First-principles data

Formula, Symmetry, Case, Method, Remark, Result, expt.
D022 ZrAl3, I4/mmm, "(100) surface, 4.0 Å film", PBE, -, work function φ 3.93 eV, "ZrAl3 (phase not stated): work function 3.31 eV (1400 K, approximate)"
ordered Ta₀.₇₅Nb₀.₂₅NO, Cm, "C atom occupying a N lattice site (next to 1 Nb and 1 Ta), 25% C doping", PBE, -, net magnetic moment of the simulation cell (spin only) 1 μ_B; highest spin magnetic moment among all atomic sites 0.277 μ_B, -
Ga2AlAs2Sb, I-4m2, -, HSE06@PBE, -, calculated energy band gap 0.80 eV, -
Y₂Sc₅N₇, R3̄m, "neutral Sc vacancy (site 3 of 3), cell size N_atoms = 42", PBEsol, -, average outward breathing displacement of the defect's nearest neighbours 0.167 Å; maximum host-atom displacement 0.169 Å, -
MoS2, -, "Re substituting for Mo in a sheet, 8.33% Re", PBEsol, "doubtful: the cells may differ in a second way, such as a distortion that only some of them made, so their differences needn't come from the stated change", calculated largest energy gap near the Fermi level 1.599 eV, -
InGaZnO4, R3m, "neutral O vacancy (next to 3 In and 1 Zn), 28-atom cell", PBEsol, -, average outward breathing displacement of the defect's nearest neighbours -0.097 Å; maximum host-atom displacement 0.270 Å, -
ordered Sc₀.₆In₀.₄N, I4/mmm, -, PBEsol, doubtful: the gap is so narrow that the bands may be inverted, me* 0.24 m_e, -
PtCo₂Si₆(001) slab, Immm, t_film = 22.8 Å, PBE, doubtful: it includes the strain energy of another functional's geometry, γ_surf 1.73 J/m2, -